First-principles data

1. CaLa$_2$Sb$_2$ (space group I4/mmm, no. 139): r2SCAN+rVV10 bulk elastic modulus 52 GPa
2. ZnIn$_2$SnO$_6$ (space group R3, no. 146): Boltzmann equation in the hybrid HSE06 κ$_C$/(κ$_P$ + κ$_C$) at 300 K (phonon BTE, HSE06) 5.16 %, anisotropy factor κ$_{lat}$(max)/κ$_{lat}$(min) at T = 300 K from the BTE with the HSE06 hybrid functional 1.09, LTC in the most thermally resistive direction at 300 K from the phonon Boltzmann equation at the HSE06 level 5.94 W m-1 K-1, mean frequency-normalised phonon linewidth at 300 K from HSE06 Boltzmann transport 2.22 %, directionally averaged HSE06 κ$_L$ at 300 K 6.31 W m-1 K-1
3. NiS$_3$O$_9$ (space group Cc, no. 9): r2SCAN+U shear modulus 15 GPa, tensile modulus 39 GPa
4. CsDyS$_2$ (space group P6$_3$/mmc, no. 194): HSE (remark: 4f levels left out) theoretical E$_g$ 3.07 eV
5. Y$_4$In$_4$O$_{11}$ (space group P1, no. 1): r²SCAN ΔH$_f$ -2.71 eV atom⁻¹
6. GaAlAsP (space group R3m): evGW0 theoretical E$_g$ 2.45 eV
7. Ce$_2$CoSi$_2$ (space group C2/m, no. 12), (10-1) surface plane: r²SCAN vacuum work function 2.77 eV
8. Lu$_2$MgS$_4$ (space group Pnma, no. 62), (101) surface plane: r²SCAN E$_{surf}$ 0.81 J m⁻²
9. BaAl2O4 (space group P6322): r²SCAN ΔH$_f$ -3.32 eV atom⁻¹ [measured: BaAl2O4 (P63): formation enthalpy = -557.88 kcal/mol, or -3.456 eV/atom (298 K)]
10. CuZn$_2$GaTe$_4$ (space group I-42m, no. 121): DD-RSH-CAM with spin-orbit coupling theoretical E$_g$ 1.81 eV
11. MgSnAsP (space group I2$_1$2$_1$2$_1$, no. 24): HSE theoretical E$_g$ 1.68 eV
12. Ag2SiTe2Se (space group Cmc21): r²SCAN bulk elastic modulus 46 GPa
13. Ba2Ta2O7 (space group Cmcm): r2SCAN, harmonic lowest Γ-point optical phonon frequency (r2SCAN, negative if imaginary) 20 1/cm, largest vibrational wavenumber at the Brillouin-zone centre (r2SCAN, LO shift omitted) 866 1/cm, lowest wavenumber of the cell-doubling phonons calculated with r2SCAN (negative if imaginary) 17 1/cm, largest imaginary phonon frequency (r2SCAN, given as negative, 0 if none) 0 1/cm, maximum phonon wavenumber at the r2SCAN level 873 1/cm, ⟨ω$_{ph}$⟩ (r2SCAN) 319 1/cm
14. U$_3$Ru$_4$P$_4$ (space group Immm, no. 71): r²SCAN site magnetic moment (max.) 1.97 μ_B, magnetic polarization J 0.00 T, absolute spin polarisation at the Fermi level 0.00 %, ferromagnetic stabilization energy relative to the lowest competing magnetic order -31 meV per magnetic atom
15. Sc$_3$GeSe$_2$ (space group Immm, no. 71): r²SCAN product λ⟨ω²⟩ of EPC constant and mean square phonon frequency in r2SCAN, with any SOC correction 126 meV², logarithmic average phonon frequency ω$_{log}$ in r2SCAN, including any spin-orbit correction 21.8 meV, superconducting thermodynamic critical field B$_c$ at T = 0 K 0 mT
16. WSb14O24 (space group P1), (001) surface: r²SCAN E$_{surf}$ 0.12 J m⁻²